Computed values

1. orthorhombic In₃Ga₃As₂Sb₄ (space group C222), periodic 1/1 multilayer: HSE06 E_f 0.03 eV per atom
2. tetragonal TaTiSi (space group P4/mbm), periodic 1/1 multilayer: HSE06 E_f -0.74 eV per atom
3. orthorhombic MoPt₂ (space group Immm): PBEsol E_f -0.39 eV per atom
4. monoclinic HfNbSi₂C₄ (space group Pm), periodic 2/2 multilayer: HSE06 (remark: doubtful: it includes the strain energy of another functional's geometry) E_f -0.07 eV per atom
5. chalcopyrite ZnSnP₂: mBEEF (remark: doubtful: it includes the strain energy of another functional's geometry) E_f -0.21 eV per atom; vs expt.: formation enthalpy = -86.6 kJ/mol
6. orthorhombic ordered Mg₀.₂₅Hg₀.₂₅Cd₀.₅Se (space group P222₁), periodic 2/2 multilayer: optB88-vdW (remark: doubtful: it includes the strain energy of another functional's geometry) E_f -0.66 eV per atom
7. IrSn4 (space group Ccce): PBEsol E_f -0.25 eV per atom
8. tetragonal WBO₄ (space group I4̄): OFR2 E_f -1.88 eV per atom
9. tetragonal FeIr₄ZnGa₂ (space group P4/mmm): vdW-DF2 (remark: doubtful: it includes the strain energy of another functional's geometry) E_f -0.06 eV per atom
10. orthorhombic Zr₂NbVC₂N₂ (space group Pmm2), periodic 1/1 multilayer: SevenNet-0 (machine-learned potential) E_f -0.94 eV per atom
11. LaAg2AlIn (space group P4/mmm), 2 + 2 superlattice: PET-OMat-S (machine-learned potential) E_f -0.33 eV per atom
12. orthorhombic CuNiAlB₂ (space group Cmmm), periodic 1/1 multilayer: PET-OMat-S (machine-learned potential) E_f 0.02 eV per atom
13. monoclinic ordered Rb₀.₅K₀.₅O (space group C2/m), periodic 2/2 multilayer: r²SCAN E_f -1.19 eV per atom
14. Au8CuAgIn2 (space group Pmmm), 1 + 1 superlattice: r2SCAN+SOC (remark: doubtful: it includes the strain energy of another functional's geometry) E_f -0.08 eV per atom
15. tetragonal ordered Fe₂TiSi₀.₅Ge₀.₅ (space group P4/nmm), periodic 2/2 multilayer: HSE06 E_f -0.20 eV per atom
16. tetragonal IrCo₂Ni₂ (space group P4/n), periodic 2/2 multilayer: r²SCAN (remark: doubtful: it includes the strain energy of another functional's geometry) E_f 0.01 eV per atom